DFT results

* NbMoV2O8 (space group Pmmm): MACE-MPA-0 (machine-learned potential) (remark: without LO-TO splitting) highest-frequency Γ mode without LO–TO splitting 716 cm⁻¹
* tungstic oxide (space group Pm-3m): LAK (remark: doubtful: it includes the strain energy of another functional's geometry) formation energy -2.37 eV/atom [expt.: formation enthalpy -843 kJ/mol (ReO3 type)]
* BiSb3SeTe5 (space group Imm2), -0.75% biaxial strain in the (001) plane: vdW-DF-cx DOS within ~0.2 eV of EF 0.599 states/eV per atom
* ScAl3O6 (space group R3): DFT-PBEsol average volume per atom 9.2 A^3/atom